Computed values

According to HSE06 on r2SCAN geometries, a Ga atom (bonded to 4 O and 1 H; to 5 O without the defect; 1.82 Å from the defect) at an O vacancy holding two H (charge 0; as two H on metals; the missing O was bonded to 1 Ga and 3 Zn; nearest metals Ga at 1.8 Å, Zn at 2.0 Å, Zn at 2.2 Å, Zn at 2.2 Å and Ga at 3.0 Å) in amorphous phase of In-Ga-Zn-O with 1:3:2 cation stoichiometry (remark: such values missed their lab check; a learned potential made the glass) has a ⁷¹Ga NMR quadrupolar coupling parameter C_Q of 21.0 MHz.

At the B2GP-PLYP-D3(BJ)//ωB97X-D3(BJ) level, the gas-phase dissociative ionization e⁻ + AlMe2(SMe) → AlMe2⁺ + SMe + 2 e⁻ (remark: not checked against measurements) shows a thermochemical threshold at 0 K of 10.00 eV.

At the vdW-DF2 level, SiPh(OMe)3 adsorbed on bare RuO2(110) (coverage 0.85 per nm², reacted: split into SiC8H11O2 (on O and Ru) and CH3O (on Ru), 1 Si-O bond opened) (remark: the same calculation in r2SCAN+rVV10 missed its lab check; other products may be lower) shows an E$_{ads}$ for reactive adsorption from the gas phase (negative if exothermic) of -2.83 eV.

At the r²SCAN level, an O atom (bonded to 1 In and 2 Ga; 3.03 Å from the defect) at interstitial H (charge +1; as a hydroxyl; nearest metals In at 2.6 Å, In at 2.6 Å, In at 3.0 Å, Ga at 3.2 Å and In at 3.8 Å) in amorphous phase of In-Ga-Zn-O with 3:1:1 cation stoichiometry (remark: not checked against measurements; a learned potential made the glass; without the cell's charged background, about 0.2 eV higher per unit of positive charge; with the core hole its sign may differ) shows an initial-state O 1s core-level binding energy shift relative to the O average in the defect-free film of 0.24 eV and an initial-state ΔBE(O 1s) vs. the same atom without the defect of 0.05 eV.

According to r2SCAN+rVV10, a surface Si atom (bonded to 3 Si, and to F of the adsorbate; 0.3 Å below the adsorbate-free surface's top heavy atom; one of 3 alike) beside reacted SF4 (split into FS (on Si) and 3 × F (on Si)) on bare Si(100), with buckled dimers (p(2×2)) (coverage 0.85 per nm²) (remark: other products may be lower) has a shortest Si-Si bond distance of 2.36 angstrom, a Si-Si bond length (max) of 2.42 angstrom and an interatomic distance of the Si-F bond (substrate to adsorbate) of 1.61 angstrom.

At the r2SCAN on r2SCAN+rVV10 geometries level, an O atom (in C3H2CoNO4; bonded to C; one of 3 alike) of reacted Co(CO)3(NO) (turned into C3HCoNO4 (with H from the slab, on H and Ru)) on H-covered Ru(0001) (θ = 1 ML, fcc sites) (coverage 0.99 × 10¹⁴ cm⁻²) (remark: other products may be lower) shows a net Bader charge of the oxygen atom in the ground state of -1.14 e and a range of initial-state O 1s core-level shifts among like atoms (max − min) of 0.23 eV.

According to r2SCAN+rVV10, a free-standing (110) film of 8 cation layers cut from cubic (fluorite, Fm-3m) CeO2 (with 4 HF taken up on each face per 42 Å² cell) (remark: not checked against measurements) has an average bond length of surface H$_{2}$O bonded to 1 metal atom of 2.57 angstrom and a mean Bader charge q$_{B}$ of surface H$_{2}$O ligands bound to 1 metal centre of 0.04 e.

At the TASK on r2SCAN geometries level, Mo-doped In$_{2}$O$_{3}$ (Ia-3, 6.25% of In sites substituted, 1.9×10²¹ cm⁻³) (neutral impurity under periodic boundary conditions, site surrounded by 6 O, site-symmetry group -3, cell held at the undoped r2SCAN lattice, without spin-orbit coupling) (remark: not checked against measurements; another form is close in energy, and other methods may prefer it) shows a calculated mean energy of the majority-spin Mo d level in the gap (above the valence band edge) of 2.66 eV, a calculated bottom of the majority-spin Mo d level in the gap (above the valence band edge) of 2.48 eV, a calculated top of the majority-spin Mo d level in the gap (above the valence band edge) of 2.76 eV, a filling of the majority-spin Mo d level in the gap of 100 % and a share on Mo of the majority-spin Mo d level in the gap of 79 %.

At the r2SCAN+rVV10 level, Cu(110) under 1.5% of biaxial compression shows an electron work function of 4.38 eV.

According to HSE06-D3(BJ) on r2SCAN+rVV10 geometries, a lone He atom on a substrate-free monolayer of hexagonal BN with one vacant N site (the relaxed defect's two sides differ, and one is called the upper) (remark: r2SCAN+rVV10 missed its lab check on the few such cases measured; partly strain, at r2SCAN+rVV10's lattice constant) has an energy of the penetration transition state with respect to the free gas of 3.62 eV and a barrier to pass through the sheet from its physisorption well on the upper side of 3.64 eV.

At the PBEsol ΔSCF on r2SCAN geometries level, substitutional C on the N site in h-boron nitride (at the measured lattice, charge -1, atom: B with 1 C at 1.46 Å and 2 N at 1.47 Å, 1.5 Å from the defect) (remark: such values missed their lab check, which had only other elements) shows a B 1s core-electron binding energy shift (ΔCEBE) relative to the pristine lattice of -2.74 eV.

According to scalar-relativistic MP2, an isolated pair of neutral Li and Ar atoms (lowest electronic state found, relative to the separate atoms) (remark: not checked against measurements) has an interaction energy at a separation of 0.6 Å of 111.1 eV, an interaction energy at a separation of 0.7 Å of 74.32 eV, an interaction energy at a separation of 0.8 Å of 52.47 eV, an interaction energy at a separation of 0.9 Å of 37.30 eV, an interaction energy at a separation of 1 Å of 26.03 eV and an interaction energy at a separation of 1.1 Å of 17.81 eV.

At the ωB97M-V//r2SCAN+rVV10 level, BMe3 adsorbed on amorphous Al2O3 with 7.2 OH per nm² (non-dissociative adsorption, θ = 0.90 nm⁻²) (remark: not checked against measurements; one small patch, and a learned potential made the glass; the surface is metastable, as it has a lower form) shows an E$_{ad}$ (negative values indicate attraction to the surface) of -1.00 eV.

At the r2SCAN+rVV10 level, the reaction Hf(OiPr)4 → C12H27HfO4* + H* (by C-H scission; Hf(OiPr)4 = tetraisopropoxohafnium) at a full inhibitor layer of butanethiol (bound by BuSH → C4H9* + S* + ½ H2; 2.7 per nm²) on bare W(110) (1.48 nm² cell) (remark: not checked against measurements) shows an energy of the adsorbed products relative to the separated reactants of -0.87 eV.

At the HSE06 on r2SCAN geometries level, an In atom (bonded to 5 O at 2.04 to 2.25 Å) (the lower in coupling of 2 such) in amorphous In-Ga mixed oxide with a molar In-to-Ga ratio of 3:1 (undefected host, quenched structure no. 1) (remark: such values missed their lab check, which had only other elements; a learned potential made the glass; the sign means little, as η is near 1) shows a nuclear quadrupole interaction constant C_Q(¹¹⁵In) of 233 MHz.

According to optB88-vdW//r2SCAN+rVV10, the reaction C4H12NSi* + H2O → C4H13NOSi + H* at a full inhibitor layer of bis(dimethylamino)dimethylsilane (bound by SiMe2(NMe2)2 + H* → SiC4H12N* + C2H7N; 2.3 per nm²) on hydroxylated monoclinic ZrO$_{2}$(-111) facet bearing 4.5 bridging OH groups per square nanometer (1.33 nm² supercell) (remark: r2SCAN+rVV10 missed its lab check on layers' densities and losses) has an energy of the adsorbed products relative to the separated reactants of 0.10 eV, an energy of the separated products relative to the separated reactants of 1.29 eV, an E(separated products) − E(separated reactants), with the surface annealed of 1.13 eV and a gaseous product desorption energy of 1.19 eV.